First-principles data

Ru(0001) at zero adsorbate coverage, etch step SF6(g) → 3 F (each on 1 Ru) + SF3 (near the surface, with no covalent bond to it), where the SF3 is held as a cation (SF6 breaking its S-F bond), surface unit cell of 1.01 nm² by r²SCAN+rVV10 => q_Bader(Ru, reacting atom) at the TS 0.05 e, q_Bader(S, reacting atom) at the TS 3.48 e, q_Bader(F, reacting atom) at the TS -0.62 e